First-principles data

Measurements on unstrained InGaO3 (β-Ga2O3 type, C2/m) find a band gap of 3.3 eV (approximate). According to HSE06+D4, InGaO3 [#8] (ε_biax = -0.8% in the (010) plane) has a calculated min. direct gap of 3.236 eV.